r²SCAN gives Cl occupying the oxygen site in amorphous 4:1:1 In-Ga-Zn oxide (charge +1, as a chloride ion, with Cl bonded to In at 2.49 Å, In at 2.53 Å, In at 2.57 Å) (remark: a learned potential made the glass) a highest harmonic frequency from a partial Hessian of the defect atoms only of 311 cm^-1 and an atoms-in-molecules (AIM) charge on that chlorine atom of -0.62 e.
r²SCAN gives F occupying the oxygen site in amorphous 2:1:1 In-Ga-Zn oxide (charge +1, as a fluoride ion, with F bonded to Zn at 2.01 Å, Ga at 2.16 Å, In at 2.17 Å) (remark: a learned potential made the glass) a highest harmonic frequency from a partial Hessian of the defect atoms only of 403 cm^-1 and an atoms-in-molecules (AIM) charge on that fluorine atom of -0.79 e.
r²SCAN gives F occupying the oxygen site in amorphous 2:2:1 In-Ga-Zn oxide (net charge +1, threefold-coordinated fluoride, F–In distances 2.15, 2.23, 2.28 Å) (remark: a learned potential made the glass) a highest harmonic frequency from a partial Hessian of the defect atoms only of 384 cm^-1 and an atoms-in-molecules (AIM) charge on that fluorine atom of -0.80 e.
r²SCAN predicts that interstitial Cl in amorphous Ga2O3 (charge -1, as a chloride ion, with Cl bonded to Ga at 2.30 Å) (remark: a learned potential made the glass) has a highest harmonic frequency from a partial Hessian of the defect atoms only of 259 cm^-1 and an atoms-in-molecules (AIM) charge on that chlorine atom of -0.65 e.
r²SCAN gives Cl_i in a-InGaZnO4 (charge -1, as a chloride ion, with Cl bonded to Zn at 2.30 Å, Zn at 2.51 Å, Zn at 2.68 Å) (remark: a learned potential made the glass) a highest harmonic frequency from a partial Hessian of the defect atoms only of 302 cm^-1 and an atoms-in-molecules (AIM) charge on that chlorine atom of -0.68 e.
r²SCAN predicts that F on O's site in amorphous In-Zn oxide (In:Zn = 1:5) (charge -1, as a fluoride ion, with two electrons trapped near it, with F bonded to Zn at 1.99 Å, Zn at 2.06 Å, Zn at 2.24 Å, Zn at 2.43 Å) (remark: a learned potential made the glass; in a larger cell the conduction band may take its electrons) has a highest harmonic frequency from a partial Hessian of the defect atoms only of 365 cm^-1 and an atoms-in-molecules (AIM) charge on that fluorine atom of -0.81 e.
r²SCAN gives amorphous indium gallium zinc oxide (In:Ga:Zn = 1:1:4 in atomic ratio) with interstitial chlorine (charge -1, as a chloride ion, with Cl bonded to Zn at 2.42 Å, In at 2.60 Å, Zn at 2.71 Å) (remark: a learned potential made the glass) a highest harmonic frequency from a partial Hessian of the defect atoms only of 244 cm^-1 and an atoms-in-molecules (AIM) charge on that chlorine atom of -0.68 e.
r²SCAN predicts that F occupying the oxygen site in amorphous 10:1:1 In-Ga-Zn oxide (net charge +1, twofold-coordinated fluoride, Ga–F = 1.92 Å, In–F = 2.35 Å) (remark: a learned potential made the glass) has a highest harmonic frequency from a partial Hessian of the defect atoms only of 378 cm^-1 and an atoms-in-molecules (AIM) charge on that fluorine atom of -0.81 e.
r²SCAN predicts that one added water molecule (whole or as two hydroxyls) in amorphous In-Ga-Zn oxide (In:Ga:Zn = 1:3:2) (charge 0, as two hydroxyls, with O bonded to Ga at 1.94 Å, In at 2.32 Å, and O bonded to Ga at 1.89 Å, In at 2.17 Å) (remark: a learned potential made the glass) has a highest harmonic frequency from a partial Hessian of the defect atoms only of 3518 cm^-1 and a mean atoms-in-molecules (AIM) charge of that oxygen of -1.29 e.
r²SCAN predicts that N on O's site in amorphous In-Ga-Zn oxide (In:Ga:Zn = 3:1:1) (charge -1, as a nitride ion, with N bonded to In at 2.09 Å, In at 2.10 Å, In at 2.12 Å, In at 2.21 Å) (remark: a learned potential made the glass) has a highest harmonic frequency from a partial Hessian of the defect atoms only of 672 cm^-1 and an atoms-in-molecules (AIM) charge on that nitrogen atom of -1.53 e.
r²SCAN gives F occupying the oxygen site in amorphous 2:1:2 In-Ga-Zn oxide (charge -1, as a fluoride ion, with two electrons trapped near it, with F bonded to Ga at 1.94 Å, Zn at 2.17 Å, Ga at 2.20 Å) (remark: a learned potential made the glass; in a larger cell the conduction band may take its electrons) a highest harmonic frequency from a partial Hessian of the defect atoms only of 377 cm^-1 and an atoms-in-molecules (AIM) charge on that fluorine atom of -0.82 e.
r²SCAN predicts that Cl occupying the oxygen site in amorphous 1:3:6 In-Ga-Zn oxide (charge +1, as a chloride ion, with Cl bonded to Zn at 2.30 Å, Zn at 2.39 Å, Zn at 2.54 Å, Zn at 2.74 Å) (remark: a learned potential made the glass) has a highest harmonic frequency from a partial Hessian of the defect atoms only of 237 cm^-1 and an atoms-in-molecules (AIM) charge on that chlorine atom of -0.63 e.